- the reaction N2H4* → NH2NH* + H* on Mo(110) precovered with 7.1 F per nm², 1.12 nm² cell: harmonic transition-state theory on optB88-vdW//rev-vdW-DF2 (remark: the same calculation in rev-vdW-DF2 missed its lab check on clean surfaces' barriers; the layer rearranges into a higher form than its reference, and a lower one may exist) log10 of the forward rate constant in s⁻¹ (200 °C) 4.8, log10 of the forward rate constant in s⁻¹ (300 °C) 6.3, log10 of the forward rate constant in s⁻¹ (400 °C) 7.3, log10 of the backward rate constant in s⁻¹ (300 °C, per site at unit coverages) -0.2
- bond scission in adsorbed NHNH to give 2 NH* on Ru(10-15): harmonic transition-state theory on rev-vdW-DF2 (remark: this method missed its lab check on barriers) log10 of the forward rate constant in s⁻¹ (200 °C) 7.2, log10 of the forward rate constant in s⁻¹ (300 °C) 8.3, log10 of the forward rate constant in s⁻¹ (400 °C) 9.1, log10 of the backward rate constant in s⁻¹ (300 °C, per site at unit coverages) -5.5, log10 of the reaction probability per collision from the gas (300 °C) 0.0